Calculated properties

[DFT-PBEsol] S_Al at the Σ3 (112)[1-10] STGB in CsCl-type RhAl, Γ = 1/0.87 atoms/nm² (remark: not checked against measurements): E_seg,min (from a substitutional site in bulk RhAl, negative if bound) = -1.15 eV
[r2SCAN+rVV10] free-standing ZrO2 slab (parent phase: monoclinic P21/c, orientation: (-101), cation layers: 8), in-plane lattice constants optimized, areas taken before relaxation, unpassivated (remark: not checked against measurements): effective co-ordination number of cation layer 1, counting inwards from each face and averaging the two = 4.8, effective co-ordination number of cation layer 2, counting inwards from each face and averaging the two = 6.8, effective co-ordination number of cation layer 3, counting inwards from each face and averaging the two = 6.8, effective co-ordination number of cation layer 4, counting inwards from each face and averaging the two = 6.8